Calculated properties

Compound, Symmetry, Functional, σ_abs/V for a small spherical nanoparticle in water at λ = 400–700 nm [μm²/μm³], σ_abs/V for a small spherical nanoparticle in water at λ = 700–1350 nm [μm²/μm³]
V2W3Cr2, R-3m, r2SCAN, 9.8, 3.8
SrMg2RuGa, P4/mmm, r2SCAN, 16, 12
Hf3Zr2In, #65, r2SCAN, 15, 4.5
Ca3Ni4Si4N3, #139, r2SCAN, 21, 13
LaAgGa, #12, r2SCAN, 21, 6.1
antiperovskite La3InO, -, r2SCAN+rVV10, 24, 4.9
Ti3TaC4, #221, r2SCAN, 9.0, 9.5
La3YCu2, Pmc21, r2SCAN, 20, 4.3
Ga3Al, Imm2, r2SCAN, 1.2, 0.31
MgNi2Ir, Cmmm, r2SCAN, 18, 4.1
BaTiRuP2, #119, r2SCAN, 16, 6.8
Rh2Se3, R-3c, r2SCAN, 10, 3.0
Y2CuP, Amm2, r2SCAN, 15, 7.1
cubic Laves phase PrMg2, -, r2SCAN, 21, 5.1
YIn2Sn2, #63, r2SCAN, 11, 2.7
Zr10Ga6N, #162, r2SCAN, 15, 6.0